{"compound": "(CH3)3CN adsorbate on an ε-TaN(10-11) slab with N termination", "method": "RPBE//rev-vdW-DF2", "remark": "the same calculation in rev-vdW-DF2 missed its lab check", "formation energy referenced to gas-phase CH4, NH3 and H2 [eV]": 2.44}